Simulation summary

Q: What does HSE06 on r2SCAN geometries give for a Ga atom (bonded to 4 O; 3.50 Å from the defect) at interstitial H (charge -1; as H on metal; nearest metals Zn at 1.7 Å, In at 2.1 Å, Zn at 2.9 Å, In at 2.9 Å and Ga at 3.3 Å) in amorphous InGaZnO4 of low density (4.75 g/cm³) (remark: such values missed their lab check; a learned potential made the glass; usually not the lowest form at this charge)?
A: The ⁷¹Ga quadrupolar coupling constant C_Q is 7.9 MHz.